DFT results

* SiN2O7 [P-1]: r2SCAN+rVV10 heat of formation -1.04 eV atom⁻¹
* MgIn2As2 [R-3m]: r2SCAN+rVV10 heat of formation -0.40 eV atom⁻¹
* WRuIr2Pt [Cm]: r2SCAN heat of formation -0.28 eV atom⁻¹
* AlHTe [Immm]: r2SCAN+rVV10 heat of formation -0.16 eV atom⁻¹
* LiCoBr2F [C2/m]: r2SCAN+U heat of formation -1.67 eV atom⁻¹
* Bi2SnTe5 [C2/m]: r2SCAN+rVV10 heat of formation -0.21 eV atom⁻¹
* Mn2Fe2O5 [P3m1]: r2SCAN+U+rVV10 heat of formation -1.77 eV atom⁻¹
* MgNbSe3 [P-1]: r2SCAN+rVV10 heat of formation -1.02 eV atom⁻¹
* Fe6SiB [P21/m]: r2SCAN heat of formation -0.08 eV atom⁻¹
* AlRuVO5 [P2/c]: r2SCAN+U heat of formation -2.32 eV atom⁻¹
* Sc2Te2Se [C2/m]: r2SCAN+rVV10 heat of formation -1.60 eV atom⁻¹
* AlRuO3 [P2/c]: r2SCAN heat of formation -2.10 eV atom⁻¹
* Ga4Al2Te3S3 [Cm]: r2SCAN+rVV10 heat of formation -0.60 eV atom⁻¹
* MgW3O8 [C2/m]: r2SCAN+U heat of formation -2.27 eV atom⁻¹
* SrMoSiO6 [P2]: r2SCAN heat of formation -2.79 eV atom⁻¹
* Sr2AuCdSnBi [P3m1]: r2SCAN+rVV10 heat of formation -0.72 eV atom⁻¹
* FeCoSb [F-43m]: r2SCAN heat of formation -0.03 eV atom⁻¹
* Ru2CuSn [P2_1/m], spin polarisation off: r2SCAN heat of formation 0.01 eV atom⁻¹
* Y2CoVN4 [P-1], spin polarisation off: r2SCAN heat of formation -1.24 eV atom⁻¹
* Ag2SeO3 [P2_1/c]: HSE06 heat of formation -0.49 eV atom⁻¹; vs experiment: formation enthalpy -365.44 kJ/mol
* AuGaTiS4 [P21/c]: r2SCAN+rVV10 heat of formation -0.94 eV atom⁻¹
* CoSe2 [Pnma], spin polarisation off: r2SCAN heat of formation -0.31 eV atom⁻¹; vs experiment: CoSe2 (phase not stated): formation enthalpy -118.4 kJ/mol (298.15 K, direct synthesis calorimetry)
* MgAl3GeN5 [Pmn2_1], spin polarisation off: r2SCAN heat of formation -1.22 eV atom⁻¹
* Cd2TaN3 [Cmc2_1]: r2SCANh heat of formation -0.44 eV atom⁻¹